compound, system, functional, remark, result
amorphous SiO2 with 1.4 free OH per nm², "ligand transfer O* + SOCl2 → O-SOCl* + Cl*, which hands Cl to a top Si atom (originally bonded to 4 O), 1.45 nm² cell", transition-state theory on r2SCAN+rVV10, "not checked against measurements; one patch of a glass that a learned potential made; the barrier may be largely the molecule's release from another site; the site is in a strained three-membered ring; the surface is metastable, as it has a lower form", log10 of the reaction rate per free site (s⁻¹) from the gas at 1 Torr and 150 °C -10.5; log10 of the reaction rate per free site (s⁻¹) from the gas at 1 Torr and 250 °C -8.4; log10 of the reaction rate per free site (s⁻¹) from the gas at 1 Torr and 350 °C -7.0; log10(k/s⁻¹) from the adsorbed state at 150 °C -5.7; log10(k/s⁻¹) from the adsorbed state at 250 °C -2.0; log10(k/s⁻¹) from the adsorbed state at 350 °C 0.4
otherwise hydrogen-covered silicon (111) surface, "reaction SiH3Cl(g) → SiH2Cl* + H* (dissociative adsorption) at two neighbouring top atoms (bare Si and bare Si), 1.15 nm² surface cell", transition-state theory on r2SCAN+rVV10, this method missed its lab check on barriers, log10 of the reaction rate per free site in s⁻¹ from the gas at 1 Torr and 400 °C 3.5; log10 of the reaction rate per free site in s⁻¹ from the gas at 1 Torr and 600 °C 3.3; log10 of the reaction rate per free site in s⁻¹ from the gas at 1 Torr and 800 °C 3.3; log10 of the reaction rate per free site in s⁻¹ from the gas at 1 Torr and 1000 °C 3.3; log10(k/s⁻¹) from the adsorbed state at 400 °C 11.4; log10(k/s⁻¹) from the adsorbed state at 600 °C 11.5
bare rutile TiO2(110), "ligand transfer O* + SOCl2 → O-SOCl* + Cl*, which hands Cl to a top Ti atom (originally bonded to 5 O), 1.15 nm² cell", transition-state theory on rev-vdW-DF2//r2SCAN+rVV10, not checked against measurements; sensitive to the slab's thickness, log10 of the reaction rate per free site (s⁻¹) from the gas at 1 Torr and 350 °C 4.5; log10(k/s⁻¹) from the adsorbed state at 150 °C 9.9; log10(k/s⁻¹) from the adsorbed state at 250 °C 10.4; log10(k/s⁻¹) from the adsorbed state at 350 °C 10.6
m-HfO2(-111) fluorinated to 18.3 F per nm², "ligand transfer F* + GeCl4 → Cl* + GeFCl3, which hands Cl to a top Hf atom (originally bonded to 5 F and 3 O), 1.31 nm² surface cell", transition-state theory on HSE06-D3(BJ)//r2SCAN+rVV10, "r2SCAN+rVV10 missed its lab check on barriers; the products lie above the transition state; the starting site has a lower form; the surface is metastable, as it has a lower form", log10 of the reaction rate per free site (s⁻¹) from the gas at 1 Torr and 150 °C -7.0; log10 of the reaction rate per free site (s⁻¹) from the gas at 1 Torr and 250 °C -5.6; log10 of the reaction rate per free site (s⁻¹) from the gas at 1 Torr and 350 °C -4.6; log10(k/s⁻¹) from the adsorbed state at 150 °C -2.4; log10(k/s⁻¹) from the adsorbed state at 250 °C 0.2; log10(k/s⁻¹) from the adsorbed state at 350 °C 2.0
"otherwise H-covered Si(001)-2×1, with one C atom just under the site", "reaction SiH2Cl2(g) → SiH2Cl* + Cl* (dissociative adsorption) at the two atoms of one dimer (bare Si and bare Si), 2.36 nm² cell", transition-state theory on rev-vdW-DF2//r2SCAN+rVV10, r2SCAN+rVV10 missed its lab check on barriers, log10 of the reaction rate per free site in s⁻¹ from the gas at 1 Torr and 400 °C 3.3; log10 of the reaction rate per free site in s⁻¹ from the gas at 1 Torr and 600 °C 2.8; log10 of the reaction rate per free site in s⁻¹ from the gas at 1 Torr and 800 °C 2.6; log10 of the reaction rate per free site in s⁻¹ from the gas at 1 Torr and 1000 °C 2.5; log10(k/s⁻¹) from the adsorbed state at 400 °C 11.4; log10(k/s⁻¹) from the adsorbed state at 600 °C 11.5
H-covered InP(001)-2×2, "reaction Zn(C2H5)2(g) + H* → ZnC2H5* + C2H6(g) (exchange with a surface group; the molecule's C atom bonds to the surface group's H atom, and the rest of the molecule stays on the surface) at a surface P atom, dimers with one H each, 1.39 nm² simulation cell", transition-state theory on rev-vdW-DF2//r2SCAN+rVV10, not checked against measurements, log10 of the reaction rate per free site in s⁻¹ from the gas at 1 Torr and 400 °C -1.8; log10 of the reaction rate per free site in s⁻¹ from the gas at 1 Torr and 550 °C -1.3; log10 of the reaction rate per free site in s⁻¹ from the gas at 1 Torr and 700 °C -0.9; log10(k/s⁻¹) from the adsorbed state at 400 °C 5.9; log10(k/s⁻¹) from the adsorbed state at 550 °C 7.1; log10(k/s⁻¹) from the adsorbed state at 700 °C 8.0
otherwise hydrogen-terminated Si(001) 2x1 surface, "reaction SiH3Cl(g) → SiH3* + Cl* (dissociative adsorption) at neighbouring atoms of two dimers in one row (bare Ge and bare Ge), 2.36 nm² surface cell", transition-state theory on HSE06-D3(BJ)//r2SCAN+rVV10, r2SCAN+rVV10 missed its lab check on barriers, log10 of the reaction rate per free site in s⁻¹ from the gas at 1 Torr and 400 °C 4.6; log10 of the reaction rate per free site in s⁻¹ from the gas at 1 Torr and 600 °C 4.0; log10 of the reaction rate per free site in s⁻¹ from the gas at 1 Torr and 800 °C 3.7; log10 of the reaction rate per free site in s⁻¹ from the gas at 1 Torr and 1000 °C 3.5; log10(k/s⁻¹) from the adsorbed state at 400 °C 11.1; log10(k/s⁻¹) from the adsorbed state at 600 °C 11.3
"Ge(111), with one H on each top Ge atom", "etch step (*Ge)3GeH + NH3(g) → (*Ge)2GeH(NH2) + *GeH (NH3 breaking the Ge-Ge back bond), 1.25 nm² cell", transition-state theory on r2SCAN+rVV10, this method missed its lab check on barriers, log10 of the reaction rate per free site in s⁻¹ from the gas phase at 1 Torr and 25 °C -28.6; log10 of the reaction rate per free site in s⁻¹ from the gas phase at 1 Torr and 250 °C -15.2; log10 of the reaction rate per free site in s⁻¹ from the gas phase at 1 Torr and 600 °C -7.9; log10(k/s⁻¹) for barrier crossing from the adsorbed state at 25 °C -22.2
β-Si3N4(0001) with 6.0 × 10¹⁴ OH/cm² and 6.0 × 10¹⁴ NH/cm², "etch step (*N)2(*NH)Si(OH) + H2O(g) → (*N)2Si(OH)2···*NH2 (H2O adding across the Si-N back bond (to *NH)), 1.50 nm² surface cell", transition-state theory on HSE06-D3(BJ)//r2SCAN+rVV10 with a ωB97M-V cluster correction, "r2SCAN+rVV10 missed its lab check on barriers; the surface is metastable, as it has a lower form", log10 of the reaction rate per free site in s⁻¹ from the gas phase at 1 Torr and 25 °C -24.7; log10 of the reaction rate per free site in s⁻¹ from the gas phase at 1 Torr and 250 °C -13.3; log10 of the reaction rate per free site in s⁻¹ from the gas phase at 1 Torr and 600 °C -7.1; log10(k/s⁻¹) for barrier crossing from the adsorbed state at 25 °C -22.5; log10(k/s⁻¹) for barrier crossing from the adsorbed state at 250 °C -7.5; log10(k/s⁻¹) for barrier crossing from the adsorbed state at 600 °C 0.4
otherwise hydrogen-terminated silicon (001)-(2×1) with one arsenic atom just below the adsorption site, "reaction SiH2Cl2(g) → SiH2Cl* + Cl* (dissociative adsorption) at the two atoms of one dimer (bare Si and bare Si), 2.36 nm² surface cell", transition-state theory on HSE06-D3(BJ)//r2SCAN+rVV10, r2SCAN+rVV10 missed its lab check on barriers; a barrierless path may exist, log10 of the reaction rate per free site in s⁻¹ from the gas at 1 Torr and 400 °C 2.6; log10 of the reaction rate per free site in s⁻¹ from the gas at 1 Torr and 600 °C 2.4; log10 of the reaction rate per free site in s⁻¹ from the gas at 1 Torr and 800 °C 2.3; log10 of the reaction rate per free site in s⁻¹ from the gas at 1 Torr and 1000 °C 2.2; log10(k/s⁻¹) from the adsorbed state at 400 °C 9.6; log10(k/s⁻¹) from the adsorbed state at 600 °C 10.1